Computed values

amorphous InGaZnO4 of low density (4.75 g/cm³), O atom (bonded to 2 In and 2 Zn; to 2 In and 1 Zn without the defect; 2.86 Å from the defect) at interstitial H (charge -1; as H on metal; nearest metals In at 1.7 Å, In at 3.0 Å, Ga at 3.2 Å, In at 3.3 Å and Zn at 3.6 Å)
functional: LAK on r2SCAN geometries
remark: such values missed their lab check; a learned potential made the glass; usually not the lowest form at this charge
oxygen-17 quadrupolar coupling C_Q: 4.66 MHz